{"compound": "gaseous W(OH)3", "system": "name: trihydroxotungsten", "method": "ωB97M-V//ωB97X-D3(BJ)", "remark": "not checked against measurements; a ground state's spin is unsure", "vertical ionization potential [eV]": 7.68, "IE_ad [eV]": 6.21, "vertical electron affinity [eV]": 0.67, "EA (adiabatic) [eV]": 0.84}
{"compound": "Rh(PF3)⁻ + PF3 channel of dissociative attachment to Rh(PF3)2 in the gas phase", "method": "ωB97M-V//ωB97X-D3(BJ)", "remark": "not checked against measurements", "thermochemical reaction threshold ΔE(0 K) [eV]": 0.18}
{"compound": "CH3CH(CH3)CH(CH3)CH3 adsorbed on Al-terminated RuAl(100)", "method": "optB88-vdW//rev-vdW-DF2", "remark": "the same calculation in rev-vdW-DF2 missed its lab check", "energy of adsorption (negative = exothermic) [eV]": -0.61, "ΔEf [CH4(g)/H2(g) reference] [eV]": 2.56}
{"compound": "one Ga atom on free-standing pristine monolayer 1T-TiS2", "system": "at the transition state for passing through", "method": "r2SCAN+rVV10", "perpendicular distance from the mid-plane of the sheet [angstrom]": 0.06, "QB(Ga) [e]": 0.99, "closest Ga–S distance [angstrom]": 2.13, "closest Ga–Ti distance [angstrom]": 2.39, "sheet deformation energy [eV]": 4.34}
{"compound": "TiN(001)/Rh(111) (rock-salt/fcc) heterostructure", "system": "from bottom to top, interface supercell of 11:16 surface cells, strain no more than 1.2%, close-packed rows 4° off those of the crystal before", "method": "PBEsol + Landauer transport", "remark": "the same calculation in r2SCAN missed its lab check on sharp joins of pure metals; an idealized interface", "Sharvin-corrected specific resistance [fΩ m²]": 1.56, "avg. electron reflectance as seen from the bottom TiN side [%]": 60.0, "⟨R⟩ for electrons impinging from the top Rh lead [%]": 79.8, "Landauer conductance per unit area [×10¹⁵ S/m²]": 0.4475}
{"compound": "AlCl2(ads) → AlCl(ads) + Cl(ads) on the Mo(111) surface", "method": "optB88-vdW//rev-vdW-DF2", "remark": "the same calculation in rev-vdW-DF2 missed its lab check", "ETS − EIS, with the adsorbed reactant as initial state [eV]": 0.14}
{"compound": "a-Si3N4 slab terminated by NH2 (4.3 nm⁻²) and NH (4.3 nm⁻²)", "system": "full inhibitor layer of benzotriazole (bound by benzotriazole + NH2* → C6H4N3* + NH3), lateral cell area 1.16 nm², 3.4 molecules per square nanometre", "method": "r2SCAN+rVV10", "remark": "one patch of a glass that a learned potential made; the slab has a lower form", "vacuum-aligned highest occupied level of the slab [eV]": -4.93, "lowest unoccupied level of the slab relative to vacuum [eV]": -2.27}
{"compound": "gaseous In(O2CH)3", "system": "name: tris(formato)indium", "method": "binary-encounter-Bethe (BEB) theory on Hartree-Fock orbitals with an ωB97M-V threshold", "remark": "not checked against measurements", "total electron impact ionisation cross-section at 12 eV [Å²]": 0.154, "total electron impact ionisation cross-section at 15 eV [Å²]": 1.22, "total electron impact ionisation cross-section at 20 eV [Å²]": 3.64, "total electron impact ionisation cross-section at 30 eV [Å²]": 8.55, "total electron impact ionisation cross-section at 50 eV [Å²]": 13.9, "total electron impact ionisation cross-section at 70 eV [Å²]": 16.0}
{"compound": "gas-phase reaction Zr(NHiPr)(NMe2)3 → Zr(NH2)(NMe2)3 + propene", "method": "r2SCAN-D4//PBE0-D3(BJ)", "remark": "not checked against measurements", "HTS − H_reactants at 298 K, single step [kJ mol⁻¹]": 266.5}
{"compound": "B at the Σ9 (221)[1-10] symmetric tilt grain boundary in fcc Rh", "system": "one solute atom per 0.87 nm²", "method": "RPBE", "remark": "only its sign in r2SCAN was checked against measurements", "Rice-Wang strengthening energy per solute atom (positive = strengthening, negative = embrittling), solute left at its as-cleaved site [eV]": 0.48}
{"compound": "Co2Zn11", "space_group": "I-43m", "method": "r2SCAN+rVV10//rev-vdW-DF2", "remark": "only collinear orders in a small cell were searched", "total magnetization per formula unit [μ_B]": 1.38, "maximum local magnetic moment [μ_B]": 0.84}
{"compound": "gas-phase reaction BH2(NMe2) → BH3 + MeN=CH2", "method": "transition-state theory on CCSD(T)//ωB97M-V", "remark": "not checked against measurements; the saddle lies below the separated products", "log10 of the first-order rate coefficient at the high-pressure limit, in s⁻¹, at 200 °C": -12.3, "log10 of the first-order rate coefficient at the high-pressure limit, in s⁻¹, at 300 °C": -7.7, "log10 of the first-order rate coefficient at the high-pressure limit, in s⁻¹, at 400 °C": -4.4}
{"compound": "clean Cu(111) surface", "system": "MoO2Cl2 adsorbed on a full inhibitor layer of ethanol (bound by EtOH → C2H5O* + ½ H2; 4.7 per nm²), less one molecule per cell,, 1.48 nm² periodic slab, gas held at 10 Pa", "method": "transition-state theory on r2SCAN+rVV10", "remark": "not checked against measurements; a better pose may have been missed; the inhibitors move aside, over an unknown barrier; with estimated vibrations", "log10 of the equilibrium site occupancy (fraction of sites) by the intact molecule at 400 °C, neglecting reactions": -0.2}
{"compound": "dried amorphous SiO2, with strained, exposed Si and 1.4 free OH per nm²", "system": "surface O atom (bonded to Si, and to Si of the adsorbate; 0.9 Å below the adsorbate-free surface's top heavy atom) beside reacted SiHMe3 (split into C3H9Si (on O) and H (on Si)), coverage 0.69 per nm²", "method": "r2SCAN ΔSCF on r2SCAN+rVV10 geometries", "remark": "its lab check passed, but had no case like this; one small patch, and a learned potential made the glass; the surface is metastable, as it has a lower form; other products may be lower", "O 1s XPS peak position on a binding-energy scale zeroed at the adsorbate-free surface's vacuum level and calibrated with one measured line [eV]": 537.44, "O 1s binding energy shift relative to the substrate peak [eV]": -0.73, "initial-state contribution to the O 1s core-level shift relative to the substrate peak [eV]": -0.60, "final-state term of ΔEB(O 1s) relative to the substrate peak [eV]": -0.13}
{"compound": "amorphous oxide with a metal composition of In:Ga:Zn = 2:1:2", "system": "O atom (bonded to 1 In, 1 Ga and 1 Zn; 3.11 Å from the defect) at an O vacancy (charge 0; the missing O was bonded to 2 In and 2 Zn; nearest metals Zn at 1.8 Å, In at 1.9 Å, Zn at 2.2 Å, In at 2.5 Å and In at 2.9 Å)", "method": "LAK on r2SCAN geometries", "remark": "such values missed their lab check; a learned potential made the glass; it may ionize in a larger cell", "¹⁷O quadrupolar coupling constant C_Q [MHz]": -4.16}
{"compound": "amorphous oxide with a metal composition of In:Ga:Zn = 1:3:2", "system": "Ga atom (neighbours O at 1.87, 1.91 and 1.92 Å; H at 1.62 Å; nearest metal Zn at 2.88 Å; 1.62 Å from the defect) at an O vacancy holding one H (charge +1; as H on metal; the missing O was bonded to 1 Ga and 3 Zn; nearest metals Ga at 1.7 Å, Zn at 2.1 Å, Zn at 2.1 Å, Zn at 2.3 Å and Ga at 3.0 Å)", "method": "r2SCAN", "remark": "such values missed their lab check; a learned potential made the glass", "⁷¹Ga quadrupole coupling C_Q (eQV_zz/h) [MHz]": -9.7, "EFG asymmetry parameter η": 0.80}
{"compound": "CH3CH(CH2)CH3 adsorbed on the Al/Co termination of CoAl(110)", "method": "rev-vdW-DF2", "shortest C–Co bond length between adsorbate and surface [angstrom]": 2.17, "shortest C–Al bond length between adsorbate and surface [angstrom]": 2.23, "r_max(C–C), adsorbate-internal bonds [angstrom]": 1.56}
{"compound": "the reaction Ti(CH3CH(CH2)CH3)CpCl2* → Ti(CH3C(CH2)CH3)CpCl2* + H* on Al-terminated γ-TiAl(110)", "method": "RPBE//rev-vdW-DF2", "remark": "this method puts whole depositions too far uphill", "ΔEr (each adsorbed species calculated separately) [eV]": -0.10}
{"compound": "amorphous InGaZnO4 (cooled at 3 K/ps)", "method": "HSE06", "remark": "a learned potential made the glass; this method's gaps are too narrow, to judge by measurements; larger cells give narrower gaps", "computed band gap with tail states [eV]": 2.59}
{"compound": "cuprite Cu2O", "system": "Cr_{i} defect", "method": "HSE06", "nearest-neighbour distance dNN of Cr (neighbour: O), charge 0 [angstrom]": 1.96}
{"compound": "Al_3/h-BN monolayer", "system": "lowest-energy structure found, unreacted with the surface", "method": "r2SCAN+rVV10", "remark": "this method missed its lab check", "Eb = [n E_adatom/slab − E_cluster/slab − (n − 1) E_slab]/n [eV]": 1.23, "ΔE for detaching one adatom to infinite separation on the surface [eV]": 2.12, "formation energy per atom relative to the bulk metal [eV]": 2.22, "cohesive energy per atom of the adsorbed cluster, including its bonding to the surface, vs. free atoms (positive = bound) [eV]": 1.52}
{"compound": "lead–bismuth neutral-atom pair in isolation", "system": "zero of energy at infinitely separated atoms, lowest electronic state obtained", "method": "scalar-relativistic PBE0", "remark": "not checked against measurements", "interatomic potential at 1 Å [eV]": 454.5, "interatomic potential at 1.1 Å [eV]": 290.5}
{"compound": "Ru", "system": "Co_{Ru}-V_{Ru} complex, minimum-energy geometry along the jump path", "method": "r2SCAN", "remark": "a rival form or path lies close; the same calculation in PBEsol missed its lab check", "minimum principal component of the elastic dipole tensor (positive = expansive) [eV]": -14.7, "middle principal value of the elastic dipole tensor Pij (positive = expands the crystal) [eV]": -12.5, "P1 (elastic dipole principal values ordered P1 ≥ P2 ≥ P3, positive for dilatation of the crystal) [eV]": -10.8}
{"compound": "O vacancy in amorphous Ga–Zn–O with a cation ratio Ga:Zn of 1:1", "method": "HSE06 (relaxed in HSE06) + transition-state theory with r2SCAN prefactors", "remark": "a learned potential made the glass; not checked against measurements", "standard deviation over samples of Ea for defect diffusion, charge state +2, T from 100 to 400 °C [eV]": 0.25}
{"compound": "gaseous EtNH2", "system": "name: ethylamine", "method": "ωB97M-V//ωB97X-D3(BJ)", "cation energy change on optimisation from the neutral molecule's geometry [eV]": -0.69}
{"compound": "clean W(110) surface", "system": "reaction MoCl5 → MoCl4* + Cl* at a full inhibitor layer of 1,2-ethanedithiol (bound by ethanedithiol → C2H4* + 2 S* + H2; 2.0 per nm²), 1.48 nm² periodic slab model", "method": "optB88-vdW//r2SCAN+rVV10", "remark": "not checked against measurements; from a constrained structure, not a true saddle; the inhibitors move aside, over an unknown barrier", "transition-state level, with the zero of energy at the separated reactants [eV]": -1.70, "change in transition-state energy due to the inhibitor (inhibited − uninhibited, most favorable site on each) [eV]": 4.29}
{"compound": "gaseous HfCpH2", "system": "name: (cyclopentadienyl)dihydridohafnium", "method": "ωB97M-V//ωB97X-D3(BJ)", "remark": "a ground state's spin is unsure", "Hf 5d AO contribution to the excess-electron MO (optimized anion) [%]": 57, "C 2p AO contribution to the excess-electron MO (optimized anion) [%]": 19, "Hf 6s AO contribution to the excess-electron MO (optimized anion) [%]": 17, "excess-electron MO fraction outside the free atoms' occupied AO shells (optimized anion) [%]": 6, "RMS radius of the excess-electron orbital in the relaxed anion [angstrom]": 2.1}
{"compound": "parallel-aligned WS2 bilayer undergoing in-plane interlayer translation from AbA BcB to AbA CaC registry", "system": "εxx = εyy = +1%, atomic planes listed from the bottom, A/B/C for anions and a/b/c for cations", "method": "LDA", "remark": "not checked against measurements", "unit-cell parameter frozen at the single-layer value for the imposed strain [angstrom]": 3.162, "change in the electrostatic potential step (top vacuum minus bottom vacuum) [mV]": 170.1, "switchable 2D polarization (half the absolute change in out-of-plane dipole moment per unit area) [pC/m]": 0.753, "sliding barrier ΔE [meV per unit cell]": 18.32, "area-normalized sliding barrier [meV Å⁻²]": 2.116, "peak interlayer shear stress τ_max [MPa]": 595}
{"compound": "the aqueous cleavage of the Si-Si bond of Si(SiH3)(PH2)(OH)-SiH3 (a cluster model of silicon with phosphorus) by HF", "system": "3 further explicit waters, etchant at 1 mol/L, associative path", "method": "PBE0-D3(BJ)/SMD//B3LYP-D4", "remark": "this method missed its lab check; the change with temperature is unreliable", "common logarithm of the transition-state theory (TST) rate per bond per second in 1 molar etchant at 80 °C": -2.6}
{"compound": "SiHCH3* → CH3* + SiH* on Si-terminated CoSi2(111)", "method": "r2SCAN+rVV10//rev-vdW-DF2", "remark": "not checked against measurements", "ΔEr (each adsorbed species calculated separately) [eV]": -0.15}
{"compound": "cubic O3Sc2", "system": "Si_{Sc} defect, substitutional on Wyckoff letter d (multiplicity 24), surrounded by 6 oxygen atoms averaging 2.12 Å away", "method": "DD-RSH-CAM", "nearest-neighbour distance dNN of Si (neighbour: O), charge +1 [angstrom]": 1.67, "displacement of Si from the lattice site in charge state +1 [angstrom]": 0.30, "nearest-neighbour distance dNN of Si (neighbour: O), charge -1 [angstrom]": 1.66, "displacement of Si from the lattice site in charge state -1 [angstrom]": 1.28}
{"compound": "amorphous oxide with a metal composition of In:Ga:Zn = 10:1:1", "system": "O atom (neighbours Ga at 1.87 Å (which has 4 O), In at 2.11 Å (4 O), In at 2.15 Å (5 O); 2.5 Å from the defect) at an O vacancy (charge 0; the missing O was bonded to 3 In; nearest metals In at 1.8 Å, In at 2.3 Å, In at 2.3 Å, In at 3.1 Å and In at 3.6 Å), 1 eV broadening, energies calibrated against the measured ZnO peak", "method": "r2SCAN with half a core hole", "remark": "such values missed their lab check; a learned potential made the glass; it may ionize in a larger cell", "O K-edge absorption onset at a cross section of 0.25 Mb [eV]": 531.07, "centroid energy of the O K-edge absorption spectrum between 528 and 548 eV [eV]": 538.46, "X-ray absorption peak energy Ep (O K edge, 1st of 3 peaks) [eV]": 534.4, "energy of the 2nd of 3 peaks in the O K-edge XANES [eV]": 537.3, "energy position of peak 3 of 3 in the O K-edge absorption spectrum [eV]": 544.7}